{"compound": "CaPtAs", "space_group": "Pmc21", "system": "(110) surface, 3.9 Å film", "method": "EV93", "CBM depth below vacuum [eV]": 1.92}
{"compound": "HgSnCs2Br6 (11-20)", "space_group": "R-3, no. 148", "system": "12.0-Å-thick slab", "method": "DFT (PBEsol)", "CBM depth below vacuum [eV]": 4.61}
{"compound": "SnGa2I6", "space_group": "R3, no. 146", "system": "sheet, thickness of 4 layers", "method": "HSE06+D3", "CBM depth below vacuum [eV]": 3.43}
{"compound": "Sr2GaSbP", "space_group": "P21/m", "system": "(010) surface, 4.4 Å film", "method": "HSE12", "remark": "doubtful: this k-mesh is coarse for a metal", "CBM depth below vacuum [eV]": 3.29}
{"compound": "SnCdK2S4 (001)", "space_group": "I-42m, no. 121", "system": "16.8-Å-thick slab", "method": "vdW-DF-cx", "CBM depth below vacuum [eV]": 5.48}
{"compound": "BiRbF6 (11-20)", "space_group": "R-3, no. 148", "system": "3.9-Å-thick slab", "method": "TM", "CBM depth below vacuum [eV]": 5.76}
{"compound": "TlMoOI4", "space_group": "C2, no. 5", "system": "sheet, thickness of 2 layers", "method": "HISS", "remark": "not the ground state", "CBM depth below vacuum [eV]": 4.98}
{"compound": "CdPb2STe2 (10-10)", "space_group": "P-3m1, no. 164", "system": "11.3-Å-thick slab", "method": "vdW-DF-cx", "CBM depth below vacuum [eV]": 4.24}